r²SCAN run on YSeO₃F [P2₁/c] finished: root-mean-square displacement of oxygen atoms along a at 298 K = 0.083 angstrom, rms displacement of O along the b axis at 298 K = 0.101 angstrom, rms vibrational amplitude of oxygen in the c direction at 298 K = 0.110 angstrom, root-mean-square displacement of fluorine atoms along a at 298 K = 0.138 angstrom, rms displacement of F along the b axis at 298 K = 0.092 angstrom, rms vibrational amplitude of fluorine in the c direction at 298 K = 0.083 angstrom
r²SCAN run on Ca₅Si₂N₆ [C2/m] finished: root-mean-square displacement of calcium atoms along a at 298 K = 0.097 angstrom, rms displacement of Ca along the b axis at 298 K = 0.099 angstrom, rms vibrational amplitude of calcium in the c direction at 298 K = 0.088 angstrom, root-mean-square displacement of silicon atoms along a at 298 K = 0.067 angstrom, rms displacement of Si along the b axis at 298 K = 0.070 angstrom, rms vibrational amplitude of silicon in the c direction at 298 K = 0.066 angstrom
r²SCAN run on BeMgSi₂As₄ [I-4] finished: rms vibrational amplitude of magnesium in the c direction at 298 K = 0.107 angstrom, root-mean-square displacement of magnesium perpendicular to the c axis at 298 K = 0.102 angstrom, rms vibrational amplitude of beryllium in the c direction at 298 K = 0.102 angstrom, root-mean-square displacement of beryllium perpendicular to the c axis at 298 K = 0.102 angstrom, rms vibrational amplitude of silicon in the c direction at 298 K = 0.081 angstrom, root-mean-square displacement of silicon perpendicular to the c axis at 298 K = 0.085 angstrom
r2SCAN+U run on Y3CrO6 [R-3] finished: rms vibrational amplitude of yttrium in the c direction at 298 K = 0.067 angstrom, root-mean-square displacement of yttrium perpendicular to the c axis at 298 K = 0.060 angstrom, rms vibrational amplitude of chromium in the c direction at 298 K = 0.061 angstrom, root-mean-square displacement of chromium perpendicular to the c axis at 298 K = 0.057 angstrom, rms vibrational amplitude of oxygen in the c direction at 298 K = 0.079 angstrom, root-mean-square displacement of oxygen perpendicular to the c axis at 298 K = 0.072 angstrom
r²SCAN run on intermetallic Y₂Ni₂Ga [Immm] finished: root-mean-square displacement of gallium atoms along a at 298 K = 0.079 angstrom, rms displacement of Ga along the b axis at 298 K = 0.082 angstrom, rms vibrational amplitude of gallium in the c direction at 298 K = 0.102 angstrom
r²SCAN run on ZnBe2Se3 [Cc] finished: root-mean-square displacement of zinc atoms along a at 298 K = 0.097 angstrom, rms displacement of Zn along the b axis at 298 K = 0.098 angstrom, rms vibrational amplitude of zinc in the c direction at 298 K = 0.100 angstrom, root-mean-square displacement of beryllium atoms along a at 298 K = 0.096 angstrom, rms displacement of Be along the b axis at 298 K = 0.095 angstrom, rms vibrational amplitude of beryllium in the c direction at 298 K = 0.097 angstrom
r²SCAN run on Cs₄IrO₄ (cesium iridium oxide) [C2/m] finished: root-mean-square displacement of oxygen atoms along a at 298 K = 0.172 angstrom, rms displacement of O along the b axis at 298 K = 0.115 angstrom, rms vibrational amplitude of oxygen in the c direction at 298 K = 0.165 angstrom
r2SCAN+U run on ZnMnSn₂O₆ (zinc manganese tin oxide) [R3] finished: rms vibrational amplitude of zinc in the c direction at 298 K = 0.094 angstrom, root-mean-square displacement of zinc perpendicular to the c axis at 298 K = 0.081 angstrom, rms vibrational amplitude of manganese in the c direction at 298 K = 0.083 angstrom, root-mean-square displacement of manganese perpendicular to the c axis at 298 K = 0.077 angstrom, rms vibrational amplitude of tin in the c direction at 298 K = 0.072 angstrom, root-mean-square displacement of tin perpendicular to the c axis at 298 K = 0.060 angstrom
r2SCAN+U run on CuCoCrO₄ (copper cobalt chromium oxide) [P4₁22] finished: rms vibrational amplitude of copper in the c direction at 298 K = 0.140 angstrom, root-mean-square displacement of copper perpendicular to the c axis at 298 K = 0.067 angstrom, rms vibrational amplitude of cobalt in the c direction at 298 K = 0.055 angstrom, root-mean-square displacement of cobalt perpendicular to the c axis at 298 K = 0.052 angstrom, rms vibrational amplitude of chromium in the c direction at 298 K = 0.059 angstrom, root-mean-square displacement of chromium perpendicular to the c axis at 298 K = 0.057 angstrom
r²SCAN run on MgO (magnesium oxide) [Ibam] finished: root-mean-square displacement of magnesium atoms along a at 298 K = 0.075 angstrom, rms displacement of Mg along the b axis at 298 K = 0.070 angstrom, rms vibrational amplitude of magnesium in the c direction at 298 K = 0.064 angstrom, root-mean-square displacement of oxygen atoms along a at 298 K = 0.077 angstrom, rms displacement of O along the b axis at 298 K = 0.072 angstrom, rms vibrational amplitude of oxygen in the c direction at 298 K = 0.064 angstrom
r2SCAN+rVV10 run on Er₆CoBr₁₀ (erbium cobalt bromide) [P-1] finished: root-mean-square displacement of bromine atoms along a at 298 K = 0.137 angstrom, rms displacement of Br along the b axis at 298 K = 0.135 angstrom, rms vibrational amplitude of bromine in the c direction at 298 K = 0.135 angstrom
r2SCAN+rVV10 run on AgInTeSe [Cc] finished: root-mean-square displacement of tellurium atoms along a at 298 K = 0.143 angstrom, rms displacement of Te along the b axis at 298 K = 0.139 angstrom, rms vibrational amplitude of tellurium in the c direction at 298 K = 0.162 angstrom, root-mean-square displacement of selenium atoms along a at 298 K = 0.144 angstrom, rms displacement of Se along the b axis at 298 K = 0.143 angstrom, rms vibrational amplitude of selenium in the c direction at 298 K = 0.138 angstrom
r²SCAN run on BaZn₂B₂O₆ [P2₁2₁2₁] finished: root-mean-square displacement of boron atoms along a at 298 K = 0.089 angstrom, rms displacement of B along the b axis at 298 K = 0.103 angstrom, rms vibrational amplitude of boron in the c direction at 298 K = 0.092 angstrom, root-mean-square displacement of oxygen atoms along a at 298 K = 0.107 angstrom, rms displacement of O along the b axis at 298 K = 0.138 angstrom, rms vibrational amplitude of oxygen in the c direction at 298 K = 0.111 angstrom
r2SCAN+U+rVV10 run on InCrCl₆ (indium chromium chloride) [C2] finished: root-mean-square displacement of chlorine atoms along a at 298 K = 0.135 angstrom, rms displacement of Cl along the b axis at 298 K = 0.133 angstrom, rms vibrational amplitude of chlorine in the c direction at 298 K = 0.143 angstrom
r²SCAN run on wolframite-type TaGaO₄ finished: root-mean-square displacement of gallium atoms along a at 298 K = 0.062 angstrom, rms displacement of Ga along the b axis at 298 K = 0.065 angstrom, rms vibrational amplitude of gallium in the c direction at 298 K = 0.059 angstrom, root-mean-square displacement of tantalum atoms along a at 298 K = 0.056 angstrom, rms displacement of Ta along the b axis at 298 K = 0.055 angstrom, rms vibrational amplitude of tantalum in the c direction at 298 K = 0.052 angstrom
r²SCAN run on YBiO4 [P21/c] finished: root-mean-square displacement of yttrium atoms along a at 298 K = 0.077 angstrom, rms displacement of Y along the b axis at 298 K = 0.068 angstrom, rms vibrational amplitude of yttrium in the c direction at 298 K = 0.068 angstrom, root-mean-square displacement of bismuth atoms along a at 298 K = 0.060 angstrom, rms displacement of Bi along the b axis at 298 K = 0.061 angstrom, rms vibrational amplitude of bismuth in the c direction at 298 K = 0.058 angstrom
r²SCAN run on Na₂TeO₃ [P2₁/c] finished: root-mean-square displacement of oxygen atoms along a at 298 K = 0.111 angstrom, rms displacement of O along the b axis at 298 K = 0.106 angstrom, rms vibrational amplitude of oxygen in the c direction at 298 K = 0.115 angstrom
r²SCAN run on KCO2N3 [P21/c] finished: root-mean-square displacement of potassium atoms along a at 298 K = 0.144 angstrom, rms displacement of K along the b axis at 298 K = 0.180 angstrom, rms vibrational amplitude of potassium in the c direction at 298 K = 0.180 angstrom, root-mean-square displacement of carbon atoms along a at 298 K = 0.150 angstrom, rms displacement of C along the b axis at 298 K = 0.173 angstrom, rms vibrational amplitude of carbon in the c direction at 298 K = 0.159 angstrom
r2SCAN+U run on Ba₂YCr₃O₇ (barium yttrium chromium oxide) [Pmmm] finished: root-mean-square displacement of chromium atoms along a at 298 K = 0.067 angstrom, rms displacement of Cr along the b axis at 298 K = 0.054 angstrom, rms vibrational amplitude of chromium in the c direction at 298 K = 0.063 angstrom, root-mean-square displacement of oxygen atoms along a at 298 K = 0.085 angstrom, rms displacement of O along the b axis at 298 K = 0.074 angstrom, rms vibrational amplitude of oxygen in the c direction at 298 K = 0.080 angstrom
r²SCAN run on Ta₂Li₁₆ON₈ [R-3] finished: rms vibrational amplitude of nitrogen in the c direction at 298 K = 0.077 angstrom, root-mean-square displacement of nitrogen perpendicular to the c axis at 298 K = 0.077 angstrom
r2SCAN+rVV10 run on Rb₃BP₂ [C2/c] finished: root-mean-square displacement of rubidium atoms along a at 298 K = 0.182 angstrom, rms displacement of Rb along the b axis at 298 K = 0.163 angstrom, rms vibrational amplitude of rubidium in the c direction at 298 K = 0.170 angstrom, root-mean-square displacement of boron atoms along a at 298 K = 0.134 angstrom, rms displacement of B along the b axis at 298 K = 0.135 angstrom, rms vibrational amplitude of boron in the c direction at 298 K = 0.131 angstrom
r²SCAN run on Sr₃TbRhO₆ (strontium terbium rhodium oxide) [R-3c] finished: rms vibrational amplitude of oxygen in the c direction at 298 K = 0.074 angstrom, root-mean-square displacement of oxygen perpendicular to the c axis at 298 K = 0.085 angstrom
r²SCAN run on kappa-Al₂O₃ finished: root-mean-square displacement of aluminum atoms along a at 298 K = 0.057 angstrom, rms displacement of Al along the b axis at 298 K = 0.059 angstrom, rms vibrational amplitude of aluminum in the c direction at 298 K = 0.059 angstrom, root-mean-square displacement of oxygen atoms along a at 298 K = 0.062 angstrom, rms displacement of O along the b axis at 298 K = 0.064 angstrom, rms vibrational amplitude of oxygen in the c direction at 298 K = 0.065 angstrom
r²SCAN run on BaCr₂As₂ (barium chromium arsenide) [I4/mmm] finished: rms vibrational amplitude of barium in the c direction at 298 K = 0.105 angstrom, root-mean-square displacement of barium perpendicular to the c axis at 298 K = 0.103 angstrom, rms vibrational amplitude of chromium in the c direction at 298 K = 0.097 angstrom, root-mean-square displacement of chromium perpendicular to the c axis at 298 K = 0.097 angstrom, rms vibrational amplitude of arsenic in the c direction at 298 K = 0.104 angstrom, root-mean-square displacement of arsenic perpendicular to the c axis at 298 K = 0.093 angstrom
r2SCAN+U run on ZnMnF₆ (zinc manganese fluoride) [P-31c] finished: rms vibrational amplitude of zinc in the c direction at 298 K = 0.082 angstrom, root-mean-square displacement of zinc perpendicular to the c axis at 298 K = 0.088 angstrom, rms vibrational amplitude of manganese in the c direction at 298 K = 0.069 angstrom, root-mean-square displacement of manganese perpendicular to the c axis at 298 K = 0.076 angstrom, rms vibrational amplitude of fluorine in the c direction at 298 K = 0.103 angstrom, root-mean-square displacement of fluorine perpendicular to the c axis at 298 K = 0.103 angstrom
r2SCAN+rVV10 run on Al3Te3I [Pnma] finished: root-mean-square displacement of aluminum atoms along a at 298 K = 0.139 angstrom, rms displacement of Al along the b axis at 298 K = 0.124 angstrom, rms vibrational amplitude of aluminum in the c direction at 298 K = 0.132 angstrom, root-mean-square displacement of tellurium atoms along a at 298 K = 0.141 angstrom, rms displacement of Te along the b axis at 298 K = 0.116 angstrom, rms vibrational amplitude of tellurium in the c direction at 298 K = 0.126 angstrom
r²SCAN run on BiCu3S4 [Pmn21] finished: root-mean-square displacement of bismuth atoms along a at 298 K = 0.151 angstrom, rms displacement of Bi along the b axis at 298 K = 0.140 angstrom, rms vibrational amplitude of bismuth in the c direction at 298 K = 0.141 angstrom, root-mean-square displacement of copper atoms along a at 298 K = 0.137 angstrom, rms displacement of Cu along the b axis at 298 K = 0.136 angstrom, rms vibrational amplitude of copper in the c direction at 298 K = 0.133 angstrom
r2SCAN+rVV10 run on ScAgP₂S₆ [P-31c] finished: rms vibrational amplitude of silver in the c direction at 298 K = 0.317 angstrom, root-mean-square displacement of silver perpendicular to the c axis at 298 K = 0.198 angstrom, rms vibrational amplitude of scandium in the c direction at 298 K = 0.126 angstrom, root-mean-square displacement of scandium perpendicular to the c axis at 298 K = 0.097 angstrom, rms vibrational amplitude of phosphorus in the c direction at 298 K = 0.109 angstrom, root-mean-square displacement of phosphorus perpendicular to the c axis at 298 K = 0.094 angstrom
r2SCAN+rVV10 run on MgCu₂GeTe₄ [I-42m] finished: rms vibrational amplitude of copper in the c direction at 298 K = 0.141 angstrom, root-mean-square displacement of copper perpendicular to the c axis at 298 K = 0.135 angstrom, rms vibrational amplitude of magnesium in the c direction at 298 K = 0.141 angstrom, root-mean-square displacement of magnesium perpendicular to the c axis at 298 K = 0.130 angstrom, rms vibrational amplitude of germanium in the c direction at 298 K = 0.101 angstrom, root-mean-square displacement of germanium perpendicular to the c axis at 298 K = 0.109 angstrom
r²SCAN run on SrSi₇N₁₀ [Pc] finished: root-mean-square displacement of nitrogen atoms along a at 298 K = 0.070 angstrom, rms displacement of N along the b axis at 298 K = 0.069 angstrom, rms vibrational amplitude of nitrogen in the c direction at 298 K = 0.069 angstrom
r2SCAN+rVV10 run on Cs₃Ca₂MgCl₉ (cesium calcium magnesium chloride) [P-3m1] finished: rms vibrational amplitude of cesium in the c direction at 298 K = 0.154 angstrom, root-mean-square displacement of cesium perpendicular to the c axis at 298 K = 0.153 angstrom, rms vibrational amplitude of calcium in the c direction at 298 K = 0.100 angstrom, root-mean-square displacement of calcium perpendicular to the c axis at 298 K = 0.101 angstrom, rms vibrational amplitude of magnesium in the c direction at 298 K = 0.107 angstrom, root-mean-square displacement of magnesium perpendicular to the c axis at 298 K = 0.106 angstrom
r2SCAN+U run on SrMoF5 [C2/c] finished: root-mean-square displacement of strontium atoms along a at 298 K = 0.089 angstrom, rms displacement of Sr along the b axis at 298 K = 0.097 angstrom, rms vibrational amplitude of strontium in the c direction at 298 K = 0.099 angstrom, root-mean-square displacement of molybdenum atoms along a at 298 K = 0.083 angstrom, rms displacement of Mo along the b axis at 298 K = 0.088 angstrom, rms vibrational amplitude of molybdenum in the c direction at 298 K = 0.082 angstrom